Simulation summary

When the initial uptake of tricarbonyl(trimethylenemethane)ruthenium after the inhibitor butanethiol (100 Pa; a layer with a one-molecule gap in each cell wherever it stays) on clean (111) surface of platinum in comparison with amorphous SiO$_{2}$ bearing 4.1 OH per square nanometer (10 Pa precursor partial pressure) is calculated with transition-state theory on r²SCAN+rVV10 (no better than guessing on published processes) (remark: this method missed its lab check on sticking probabilities; first steps on ideal surfaces, not a film's selectivity; one patch of a glass that a learned potential made; the limits are for a further step that takes 1 s or no time; the reference surface relaxed to a lower form; the slab has a lower form; this approach missed its lab check on selectivity; uptake on Pt(111) is rough), the lower limit of log10 of the uptake-rate ratio Pt(111)/SiO$_{2}$ at 150 °C is -6.8, the lower limit of log10 of the uptake-rate ratio Pt(111)/SiO$_{2}$ at 250 °C is -5.5, the lower limit of log10 of the uptake-rate ratio Pt(111)/SiO$_{2}$ at 350 °C is -4.7, the upper bound for the uptake rate on Pt(111) relative to that on SiO$_{2}$, as log10, at 150 °C is 1.0, the upper bound for the uptake rate on Pt(111) relative to that on SiO$_{2}$, as log10, at 250 °C is 2.3 and the upper bound for the uptake rate on Pt(111) relative to that on SiO$_{2}$, as log10, at 350 °C is 3.9.